[DFT (r2SCAN)] triclinic bismuth orthoniobate, sulfur replacing oxygen (site 6 of 8), on 1 of 16 sublattice sites: substitution energy E_sub = 3.40 eV
[DFT (PBEsol)] YMnC2 [No. 194]: stiffness matrix element C13 = 113.8 GPa, stiffness matrix element C33 = 372.3 GPa, stiffness matrix element C44 = 144.9 GPa, maximum spin magnetic moment on a single atom = 1.639 Bohr magnetons, ν_VRH = 0.210, polycrystalline longitudinal sound velocity = 7.248 km/s
[rev-vdW-DF2] NbW3S7Se [P3m1], Bi substituting for Se, 1 in 4: a = 3.199 Å, unit-cell edge length c = 25.36 Å, average nearest-neighbor distance at the 3-coordinate dopant site = 3.045 Å, lattice volume change on a per-atom basis = 0.832 %
[rVV10] Hf3ZrS2Se6 [No. 156], nitrogen replacing sulfur (site 1 of 2), on 1 of 8 sublattice sites (remark: doubtful): substitution energy E_sub = 1.42 eV
[r2SCAN+rVV10] HgZnSe2 [Cm] (remark: doubtful: it includes the strain energy of another functional's geometry): ΔE_f = -0.51 eV per atom
[HSE12s+SOC] (100) CdHgOSe surface [No. 29], film thickness 6.7 Å (remark: doubtful: this k-mesh is coarse for a metal): ionization potential (IP) = 5.96 eV
[BLYP] (10-10) CoPdSn2 surface [No. 164], film thickness 3.4 Å: magnetic moment per atom = 0.28 Bohr magnetons per atom
[r2SCAN+SOC] Ta2WMoS8 [P3m1], neutral S-on-W antisite, 48-atom cell: DOS within ~0.4 eV of E_F = 0.386 states/eV per atom
[DFT (r2SCAN)] La3AuGa3Ge2 [No. 157]: a = 7.403 Å, unit-cell edge length c = 4.417 Å
[PBEsol+DMFT] Sc2NiAl4Si2, (001)-cut slab, roughly 9 angstroms thick, using the ordered phase's crystallographic axes: largest paramagnetic-state d-shell local moment at long times = 0.010 Bohr magnetons, max. instantaneous d moment = 0.937 Bohr magnetons, m*/m_band = 1.009
[DFT (r2SCAN)] LaCuO3 [Imma]: a = 5.417 Å, b lattice parameter = 7.678 Å, unit-cell edge length c = 5.506 Å
[PBEsol+D3(BJ)] Ba2CdAsBi [Cmc21], (100) surface, 9.4 Å film (remark: doubtful: it includes the strain energy of another functional's geometry): surface energy per unit area = 0.85 J/m^2
[vdW-DF-C09] Co2AlSi, (110)-cut slab, roughly 8 angstroms thick, using the ordered phase's crystallographic axes (remark: doubtful): vacuum work function = 4.90 eV
[hybrid DFT (HSE06)] Zr4NiS8 [No. 12], neutral carbon in an interstitial position, 26-atom cell, μ_i = μ_i(pure element) (remark: doubtful: it includes the strain energy of another functional's geometry): E_f = 5.59 eV
[optB86b-vdW] Ta2Mo3 [R-3m], (0001) surface, 18.5 Å film (remark: doubtful: it includes the strain energy of another functional's geometry): surface energy per unit area = 3.76 J/m^2
[DFT (r2SCAN)] In2GaAs2Sb [P-3m1]: DOS within ~0.4 eV of E_F = 0.439 states/eV per atom
[hybrid DFT (HSE06)] CsAsH2 [Cm], (010) surface, 11.9 Å film: separation of the film's two opposite outermost atomic planes = 11.23 Å, shortest interatomic distance = 1.520 Å
[SevenNet-0 (machine-learned potential)] alpha-CaB2H8 [Fddd], neutral Ca interstitial, 44-atom cell, from the pure elements: E_f = -2.56 eV
[vdW-DF2] (100) Ta4FeCo surface [No. 97], film thickness 9.0 Å: DOS within ~0.2 eV of E_F = 1.226 states/eV per atom
[hybrid DFT (HSE06)] Nb5W4Al [No. 123], neutral niobium vacancy (next to 4 Al, 6 Nb and 4 W), 40-atom cell, μ_i = μ_i(pure element) (remark: doubtful: it includes the strain energy of another functional's geometry): E_f = 3.28 eV
[hybrid DFT (HSE06)] BaTiV2O8 [C2/m], N substituting for O (site 1 of 3), 1 in 32: calculated largest E_g near the Fermi energy = 2.120 eV, calculated energy gap between occupied and unoccupied states = 2.120 eV, total magnetic moment per cell = 1 Bohr magnetons, maximum spin magnetic moment on a single atom = 0.634 Bohr magnetons
[DFT (r2SCAN)] (100) Ta2RuPt surface [No. 139], film thickness 4.0 Å: mean distance to the closest neighbouring atom = 2.646 Å, separation of the film's two opposite outermost atomic planes = 2.348 Å, shortest interatomic distance = 2.628 Å
[PET-OMat-S (machine-learned potential)] Pt3TeSSe4 [No. 156], chlorine replacing selenium (site 4 of 4), on 1 of 16 sublattice sites (remark: doubtful: it includes the strain energy of another functional's geometry): substitution energy E_sub = 0.24 eV
[HSEsol] Mg6InGa5 [No. 12]: calculated bandgap energy = 0.00 eV